Calculated properties

rs-AlN with 8.33 cation% Sr and 8.33 cation% Sn, stress-free, one quasi-random Al40Sr4Sn4N48 cell by r2SCAN+rVV10 (remark: not checked against measurements) -> cell length a 4.229 Å
rutile SnO2, (Sb(Sn) + Al(Sn)) complex, charge +1, spin 1/2, about C1 symmetry, nucleus: Sb with 6 O at 1.99 to 2.02 Å, part of the defect, 4.14 Å from the atom with the most spin by r2SCAN on HSE06 geometries (remark: the isotropic part lacks core polarization; in a test radical the isotropic part was over 25% off the all-electron value) -> isotropic ¹²¹Sb hyperfine coupling constant -10.1 MHz, axial hyperfine parameter b of ¹²¹Sb (A∥ = A_iso + 2b) 0.27 MHz
defective anatase TiO2 (16 f.u. cell, 4 Ti → P, 1 Ti vacancy), lowest arrangement found, stress-free, space group P1 by r2SCAN+rVV10 (remark: not checked against measurements) -> O contribution to the valence band maximum 0.96, CBM Ti fraction 0.92, CBM O fraction 0.08
amorphous In-Zn-O with In:Zn = 2:1, O atom (bonded to 3 In at 2.07 to 2.15 Å), defect-free, quenched sample 3 by r2SCAN with semicore states (remark: such values missed their lab check; a learned potential made the glass) -> electric quadrupole coupling constant C_Q of the O-17 nucleus 4.54 MHz
hydroxylated α-Al2O3(0001), with 15.3 bridging OH per nm², reaction O-H* + Sn(iPr)(NMe2)3 → O-Sn(iPr)(NMe2)2* + HNMe2 (first ligand exchange), 1.37 nm² cell by r2SCAN+rVV10 (remark: the saddle may be that of another motion) -> change in outward dipole moment per cell from the initial surface to the transition state 0.44 e Å, Hirshfeld (stockholder) charge of the reacting H atom in the transition structure 0.09 e, Hirshfeld (stockholder) charge of the reacting Sn atom in the transition structure 0.67 e, Hirshfeld (stockholder) charge of the reacting N atom in the transition structure -0.06 e
aqueous-phase [Cu(C2H4NO2)3]−, square pyramidal, doublet, ligand bound by 3 amine N and 2 carboxyl O; ligand, in any protonation state: glycinate by ωB97M-V/SMD//B3LYP-D4 with 12 explicit outer waters -> net IAO charge on the outer-sphere waters -0.53 e
PtAl2 [Fm-3m, no. 225], fluorite-type structure, in compression along [110], other stresses relaxed by r2SCAN (remark: past the first instability in r2SCAN) -> ε_trans along [001] at ε_axial = −6% 3.7 %, ε_trans along [001] at ε_axial = −7% 4.4 %, ε_trans along [001] at ε_axial = −7.5% 4.8 %, ε_trans along [001] at ε_axial = −8% 5.2 %
wurtzite ZnO, (Li(Zn) + Ag(Zn)) complex, charge -1, spin 1/2, about Cs symmetry, nucleus: Zn with 4 O at 1.92 to 1.98 Å, 3.21 Å from the atom with the most spin, mean of 2 alike by r2SCAN on HSE06 geometries (remark: the isotropic part lacks core polarization) -> isotropic hyperfine coupling constant of ⁶⁷Zn -7.73 MHz, axial hyperfine parameter b(⁶⁷Zn) (where A∥ = a + 2b) -0.76 MHz
the reaction SiHF3* → SiF3* + H* on Co/Si-terminated CoSi2(110) by harmonic transition-state theory on RPBE//rev-vdW-DF2 (remark: it probably has a faster way to split) -> log10(k_1/s⁻¹), forward step, T = 200 °C 4.9, log10(k_1/s⁻¹), forward step, T = 300 °C 6.1, log10(k_1/s⁻¹), forward step, T = 400 °C 7.0, log10 of the reverse rate constant in s⁻¹ at 300 °C, per site at unit coverages 2.9, log10 of the reactive uptake coefficient per gas-surface collision at T = 300 °C -9.9
reaction RhCp(CO)2* + O* → Rh(cyclo[CCHCHCHCH])(CO)2* + OH* on Rh(100) by r2SCAN+rVV10//rev-vdW-DF2 (remark: this method puts whole depositions too far uphill; an adsorbate's ring lies on the surface, and has nearly left its metal) -> surface reaction energy ΔE, each adsorbate in its own cell -0.63 eV
a-SiO2 with a free-OH surface coverage of 1.4 groups/nm², etch step (*O)3SiF + HF(g) + H2O(g) → (*O)2SiF2 + *OH + H2O(g) (HF breaking the Si-O back bond, with H2O as the proton's relay), at the Si that starts bonded to F at 1.58, O at 1.63, O at 1.63 and O at 1.65 Å, whose 1.65 Å bond breaks, 1.45 nm² cell by rev-vdW-DF2//r2SCAN+rVV10 (remark: not checked against measurements; one patch of a glass that a learned potential made; one site of one small amorphous model; other bonds change too; the surface is metastable, as it has a lower form) -> E_rxn (non-interacting products minus non-interacting reactants) -1.79 eV, ΔE (separated reactants → adsorbed products) -2.26 eV, desorption energy of the gas-phase product 0.48 eV
an adlayer of CH3O on Ir(100), 1.19 nm² cell by rev-vdW-DF2 (remark: at best metastable in rev-vdW-DF2; a forced packing, past saturation) -> work function at an adsorbate density of 11.8 nm⁻² 3.49 eV, average Bader charge per adsorbate at a coverage of 11.8 nm⁻² -0.42 e
the reaction HfHCp(NH)Cl* → HfHCp(NH)* + Cl* on Hf/N-terminated HfN(100) by r2SCAN+rVV10//rev-vdW-DF2 (remark: this method puts whole depositions too far uphill) -> surface reaction energy ΔE, each adsorbate in its own cell -0.04 eV
Ge monolayer on Si(001)-(2×1), bare except at the reaction site, reaction B(C2H5)2* → BC2H5* + H* + C2H4(g) (β-hydride elimination; the group's β H atom goes to a surface Ge atom that is three or more bonds from its site) at the two atoms of one dimer (Ge-B(C2H5)2 and Ge-H), 2.36 nm² cell by r2SCAN+rVV10 (remark: not checked against measurements; a spin crossing wasn't calculated; the saddle covers only part of the step) -> activation energy 1.58 eV, activation energy of the reverse reaction starting from the adsorbed products 0.23 eV, energetic span of the reaction path, desorption included (largest rise from any state to a later one) 2.44 eV
β-Ga2O3 [C2/m, no. 12], (V(O) + N(O)) complex, on the O site with 4 Ga neighbours at a mean 2.01 Å and the O site with 4 Ga neighbours at a mean 2.01 Å, net spin 1 μB at charge +2 and 0 μB at charge +1, in a metastable form at charge +2 by r2SCAN -> mass-weighted lattice relaxation ΔQ between the +2 and +1 charge states 2.95 amu^½ Å, maximum atomic displacement between charge states +2 and +1 0.28 Å
In-Ga-Zn oxide (amorphous, 3:1:2 metal atomic ratio), O atom (bonded to 2 In and 1 Zn; to 3 In and 1 Zn without the defect; 2.45 Å from the defect) at an O vacancy (charge +2; the missing O was bonded to 3 In; nearest metals In at 2.5 Å, In at 2.6 Å, In at 3.0 Å, Zn at 3.2 Å and Zn at 3.4 Å) by r2SCAN (remark: not checked against measurements; a learned potential made the glass; without the cell's charged background, about 0.2 eV higher per unit of positive charge; with the core hole its sign may differ) -> initial-state oxygen 1s core-electron binding energy minus its mean value in the film without defects 0.08 eV, initial-state O 1s core-level binding energy shift relative to the same atom in the defect-free structure 0.03 eV
(NH2 + H)/AlN(10-10) (one Al-NH2 bond per top Al, one N-H bond per top N), O atom (in C2H3O2, which has no bond to the surface; bonded to C; accepting 3 H bonds from N; one of 2 alike) of reacted acetic acid (split into C2H3O2 (with no bond to the surface) and H (on N)), coverage 1.08 per nm² by r2SCAN+rVV10 (remark: other products may be lower) -> interatomic distance between bonded O and C atoms 1.26 Å, shortest d(H···A) of the accepted N–H···A hydrogen bonds 2.08 Å, height above the topmost non-hydrogen atom of the adsorbate-free surface 0.9 Å
O vacancy in the interfacial region of orthorhombic Hf0.5Zr0.5O2(100) on amorphous Al2O3, 0.7 Å into the amorphous Al2O3 from interface 1, at a site bonded to 2 Al + 1 Hf, Fermi level at the VBM of orthorhombic Hf0.5Zr0.5O2, against O2 molecules by HSE06 (remark: one site in one model; a lower structure may be missing; not checked against measurements) -> defect formation energy in charge state +2 -2.71 eV
nitrogen dangling bond with two Ga neighbours and one Al neighbour plus an added F atom, near the interface of Si3N4 grown on the polar faces of Al0.25Ga0.75N, 1.1 Å into the Al0.25Ga0.75N from interface 2, the N face, (000-1), of Al0.25Ga0.75N against Si3N4 by HSE06 (remark: one site in one model; the site was built around H, so may be tight; a lower structure may be missing; not checked against measurements) -> ΔE_rxn for passivation at E_F = (E_C + E_V)/2 of Al0.25Ga0.75N (molecular F2 reservoir, negative = exothermic) -1.36 eV, ΔE_pass for HF → 1/2 H2 passivation (exothermic < 0), E_F at midgap of Al0.25Ga0.75N 1.54 eV
the gas-phase dissociative ionization e⁻ + Co(acac)(C4H6) → Co(acac) + 1,3-C4H6⁺ + 2 e⁻, acac: acetylacetonato, ligand: butadiene by ωB97M-V//ωB97X-D3(BJ) (remark: not checked against measurements; spin-contaminated) -> thermochemical onset at 0 K 10.67 eV
reaction Al(CH3CH(CH2)CH3)2(CH3)* → Al(CH3CH(CH2)CH3)(CH3)* + CH3CH(CH2)CH3* on Al-terminated D023-ZrAl3(110) by harmonic transition-state theory on rev-vdW-DF2 (remark: this method missed its lab check on barriers; no saddle, as the path falls straight to the products) -> log10(k_1/s⁻¹), forward step, T = 200 °C 11.8, log10(k_1/s⁻¹), forward step, T = 300 °C 12.0, log10(k_1/s⁻¹), forward step, T = 400 °C 12.2, log10 of the reverse rate constant in s⁻¹ at 300 °C, per site at unit coverages 9.7, log10 of the reactive uptake coefficient per gas-surface collision at T = 300 °C 0.0
In-Ga-Zn oxide (amorphous, 1:3:6 metal atomic ratio), Zn atom (bonded to 4 O; 3.47 Å from the defect) at an O vacancy holding one H (charge +1; as H on metal; the missing O was bonded to 1 Ga and 3 Zn; nearest metals Zn at 1.7 Å, Zn at 2.1 Å, Ga at 2.7 Å, Zn at 2.7 Å and Ga at 3.5 Å) by r2SCAN (remark: not checked against measurements; a learned potential made the glass; without the cell's charged background, about 0.2 eV higher per unit of positive charge; with the core hole its sign may differ) -> initial-state zinc 1s core-electron binding energy minus its mean value in the film without defects 0.00 eV, initial-state Zn 1s core-level binding energy shift relative to the same atom in the defect-free structure 0.06 eV
SiO2 on a Si(001) substrate (model #3), Si dangling bond (backed by three Si, a centre of the Pb family) with added OH near the interface, 0.9 Å into the Si from interface 1 by HISS (remark: one site in one model; one charge is only metastable; a lower structure may be missing; the passivant also bonds to other atoms; its rebonding leaves an atom further out short of a bond; its depth differs with its charge; the same calculation in HSE06 missed its lab check) -> (+2/+1) charge transition level above the Si VBM -0.06 eV
Co [Fm-3m, no. 225], In impurity on the (111) surface, unreconstructed, with the B step (close-packed, with a triangular microfacet), on the vicinal (332) surface with terraces 11.3 Å wide, one In per 7.3 Å of step, with In in place of a step-edge Co atom by PBEsol -> In magnetic moment 0.1 μB
substitutional fluorine impurity (F_O) in low-density (4.75 g cm⁻³) amorphous InGaZnO4, mean over sites, Fermi level at the conduction band minimum, against ½F2 and ½O2 by HSE06 (remark: a learned potential made the glass; not checked against measurements; some of its traps are shallow in r2SCAN, and may ionise in a larger cell) -> formation energy in charge state -1 -0.08 eV
gas-phase dissociative ionization e⁻ + Mg(EtCp)(NH2) → Mg(NH2)⁺ + EtCp + 2 e⁻ by B2GP-PLYP-D3(BJ)//ωB97X-D3(BJ) (remark: not checked against measurements) -> thermochemical onset at 0 K 10.63 eV
monoclinic (P21/c) ZrO2 with Mg on 6.25% of the cation sites and W on 6.25% of the cation sites, stress-free, one quasi-random Zr28Mg2W2O64 cell by r2SCAN (remark: not checked against measurements) -> minimum pseudocubic lattice parameter 5.134 Å, intermediate pseudocubic lattice parameter 5.195 Å, longest pseudocubic lattice constant 5.317 Å
substitutional beryllium on an niobium site in a-NbN, mean over sites by PBEsol on r2SCAN geometries (remark: not checked against measurements; a learned potential made the glass; some hops end in hardly any well; sites were chosen for an easy hop of the host's atom) -> vacancy exchange barrier with a neighboring Nb vacancy 0.83 eV
one Rh atom filling a single Pt vacancy 1.0 Å beneath the Si-terminated (011) facet of PtSi, axes b < a < c by rev-vdW-DF2 (remark: this method missed its lab check on pure metals) -> energy to replace one platinum atom with rhodium using the elemental solids as reservoirs -0.26 eV, ΔE_seg (this site minus the equivalent site at 4.0 Å depth) 0.27 eV
(0001)-oriented GaN with +3.0% in-plane lattice strain and an otherwise H-covered surface, reaction NH3(g) + CH3* → NH2* + CH4(g) (exchange with a surface group; the molecule's H atom bonds to the surface group's C atom, and the rest of the molecule stays on the surface) at a surface Ga atom, H on three top atoms in four, a neighbouring Ga bears H, 1.11 nm² cell by transition-state theory on HSE06-D3(BJ)//r2SCAN+rVV10 (remark: not checked against measurements) -> log10 of the gas-surface reaction rate in s⁻¹ per free site at a reactant gas pressure of 1 Torr and 700 °C 3.8, log10 of the gas-surface reaction rate in s⁻¹ per free site at a reactant gas pressure of 1 Torr and 900 °C 3.6, log10 of the gas-surface reaction rate in s⁻¹ per free site at a reactant gas pressure of 1 Torr and 1100 °C 3.4, log10 of the rate constant in s⁻¹ from the adsorbed state at 700 °C 5.5, log10 of the rate constant in s⁻¹ from the adsorbed state at 900 °C 6.8, log10 of the rate constant in s⁻¹ from the adsorbed state at 1100 °C 7.7
bare, unpassivated (001) surface of the monoclinic polymorph of HfO2, O atom (bonded to C, and to Hf of the surface) of intact adsorbed HCOOH, coverage 0.95 per nm² by r2SCAN ΔSCF on r2SCAN+rVV10 geometries (remark: not checked against measurements; the surface is metastable, as it has a lower form; at best metastable, as a reacted form is lower; a bond of the surface opens) -> O 1s BE shift (reference: O attached to C in HCOOH vapor) -1.45 eV, initial-state contribution to the O 1s core-level shift relative to O bonded to C in gas-phase HCOOH 0.73 eV, core-hole screening part of the O 1s CLS relative to O bonded to C in an isolated HCOOH molecule -2.18 eV
(0001) surface of β-Si3N4 bearing 6.0 NH2 and 6.0 NH per square nanometer, band of the symmetric N-H stretch of NH2 bonded to Si (one mode per cell) at the reacting site after the step N-H* + Hf(NEtMe)4 → N-Hf(NEtMe)3* + HNEtMe, 1.5 nm² cell by PBEsol (remark: such values missed their lab check in r2SCAN+rVV10; the product may have lower forms) -> vibrational frequency in the harmonic approximation 3392 cm⁻¹